Formula, Space group, Method, Reciprocal of the direction-averaged inverse hole effective mass [m₀]
KLaSe2, P-3m1, LMBJ, 0.965